- m-HfO₂ (P21/c), -3% biaxial strain relative to the polar phase's (111) plane, lowest-energy orientation for this phase: PBEsol (remark: not checked against measurements; the monoclinic phase is strongly distorted) energy relative to the polar orthorhombic Pca2_1 film -22.3 meV per formula unit
- Pca2₁ Hf₀.₅Zr₀.₅O₂ with 6.25% La on cation sites, compensated by vacancies on 1.56% of O sites, Hf₁₅Zr₁₅La₂O₆₃ SQS supercell, one configuration, matched to the polar phase's (001) plane at -3% biaxial strain, own lowest-energy orientation: PBEsol (remark: not checked against measurements) energy relative to the polar orthorhombic Pca2_1 film -54.1 meV per formula unit